DFT results

Formula, Method, Be-O bond length (central atom to ligand) [Å], Intrinsic atomic orbital charge on the central Be [e], "q_Bader(Be), central atom [e]"
gaseous Be(OEt)2, PBE0-D3(BJ), 1.413, 1.66, 1.72